bare Mo(110), reaction AlCl3 → AlCl* + Cl* + Cl* (in which further bonds part too), 1.12 nm² cell by r2SCAN+rVV10 (remark: the saddle may be that of another motion) → transition-state Bader charge of the reacting Al atom 1.84 e, transition-state Bader charge of the reacting Cl atom -0.79 e